Task: estimate the DFT (r2SCAN) result for rhombohedral Ag$_{3}$Ca$_{4}$Rh (10$\bar{1}$0) (R$\bar{3}$m) (thickness t = 5.8 Å).
Answer: surface energy γ 0.72 J/m²

Q: What does r2SCAN+rVV10 give for a neutral F vacancy (3-fold site) in CsMnF4 (P4/n) (24-atom cell)?
A: The calculated electronic gap between occupied and empty levels is 0.401 eV.